Computed values

* Zn2SSe (space group P3m1): SevenNet-l3i5 (machine-learned potential) V/N 21.9 Å³ per atom
* platinum monogermanide (PtGe) (space group R3m), keeping the SnGe lattice: GGA-PBE calculated bandgap energy 0.00 eV; vs expt.: unstrained PtGe (B31, Pnma): band gap 0 eV (a metal, no gap)
* ordered PbSe$_{0.5}$Te$_{0.5}$ (space group Pm), +1.5% biaxial strain parallel to (010): GGA-PBE (remark: doubtful) strain energy 2.496 meV atom⁻¹
* TiSi2 (space group Fm-3m): GGA-PBE net magnetization 0.14 μ_B/atom